Calculated properties

compound & functional & remark & ΔE at the most stable site, relative to an adatom on the defect-free sheet [eV] \\
\hline
one Re atom on free-standing graphene with a four-atom hole (one C and its three neighbours) whose 6 rim atoms each carry one H & HSE06+rVV10 on r2SCAN+rVV10 geometries & the same calculation in r2SCAN+rVV10 missed its lab check; a lower state that displaces an atom of the sheet isn't counted & -1.73 \\